TiGe (Pnma) by r2SCAN+rVV10 → bulk modulus 140 GPa
orthorhombic CaNb₂O₆ (Pbcn) by r2SCAN → bulk modulus 108 GPa
orthorhombic La₂NiGaSi₂ (Imm2) by r2SCAN → bulk modulus 89 GPa
D03 LaMg₃ by r2SCAN → bulk modulus 39 GPa
trigonal TiGe₂O₆ (P3̄1m) by r2SCAN → bulk modulus 249 GPa
tetragonal HgZnGe₂As₄ (I4̄) by r2SCAN → bulk modulus 65 GPa
triclinic ZrSn₂F₈ (P1̄) by r2SCAN+rVV10 → bulk modulus 22 GPa
orthorhombic Au₅ZnGa (Cmcm) by r2SCAN → bulk modulus 128 GPa
triclinic Tl₃GeTe₃ (P1̄) by r2SCAN → bulk modulus 15 GPa
orthorhombic Sr₃MgSn₃ (Pmmn) by r2SCAN → bulk modulus 36 GPa
orthorhombic Li₃AlGeO₅ (Pna2₁) by r2SCAN+rVV10 → bulk modulus 88 GPa
tetragonal Ni₄Cu₂GeSi (P4/mmm) by r2SCAN → bulk modulus 203 GPa